Simulation summary

DLPNO-CCSD(T)/CBS//B3LYP-D4 plus ωB97M-V/SMD solvation run on neutral Si–N bond hydrolysis in SiF3–N(CH3)SiH3 (SiCN cluster model) in water, extra explicit H2O: 3, medium: pure water, mechanism: associative (remark: this method missed its lab check; no saddle was found, so a constrained structure stands in for it) finished: G_rel of the 3rd TS (Si-N bond-breaking step, T = 25 °C, zero at isolated reactants) = -7.8 kJ mol⁻¹
ωB97M-V/C-PCM//B3LYP-D4 run on In–P bond oxidation in In(OH)2(H2O)-PH2 (InP model cluster) by aqueous HO2⁻, 3 additional explicit water molecules, 1 M etchant, stepwise oxidation (remark: this method missed its lab check; includes the metal's uptake of water; the metal may hold too few waters) finished: Gibbs free energy of TS3 (In-P bond cleavage and H transfer) relative to the separated reactants at 25 °C = -338.5 kJ mol⁻¹
PBE0-D3(BJ)/SMD//B3LYP-D4 run on aqueous HfF3-OHf(OH)3 + H2O2 reaction (Hf–O cleaved, etchant O–O bond preserved, HfO2 cluster model), 3 additional explicit waters, etchant concentration 1 mol/L, via initial coordination of the entering group to the metal (remark: this method missed its lab check; in ωB97M-V/SMD it lies below a neighboring minimum, so is no barrier from that side; includes the metal's uptake of water; the metal may hold too few waters; forms with a further bridge, which can be much lower, were left out) finished: G_rel of the 3rd TS (H transfer, T = 25 °C, zero at separated reactants) = -108.1 kJ mol⁻¹
PBE0-D3(BJ)/SMD//B3LYP-D4 run on the aqueous cleavage of the Si-Si bond of SiH2(OH)-SiH3 (a cluster model of silicon) by F⁻ with NH4⁺, 3 further explicit waters, etchant at 1 mol/L, its parts already together, associative path (remark: this method missed its lab check; in ωB97M-V/SMD it lies below a neighboring minimum, so is no barrier from that side) finished: G_rel of the 3rd TS (H transfer, T = 25 °C, zero at separated reactants) = 43.0 kJ mol⁻¹
LC-ωPBE-D3(BJ)/SMD//B3LYP-D4 run on the aqueous cleavage of the Si-N bond of SiF3-N(CH3)SiH3 (a cluster model of SiCN) by acid hydrolysis with H3O⁺, 3 further explicit waters, etchant at 1 mol/L, associative path (remark: this method missed its lab check; in ωB97M-V/SMD it lies below a neighboring minimum, so is no barrier from that side) finished: G_rel of the 3rd TS (H transfer, T = 25 °C, zero at separated reactants) = 13.0 kJ mol⁻¹